transition-state theory on HSE06-D3(BJ)//r2SCAN+rVV10 run on amorphous SiO2 with 4.1 OH per nm², HfCl4 adsorbed, 1.45 nm² cell, gas at 10 Pa (remark: not checked against measurements; one patch of a glass that a learned potential made; the slab has a lower form) finished: log10 of the equilibrium fractional coverage by the intact molecule, ignoring reactions (250 °C) = -1.3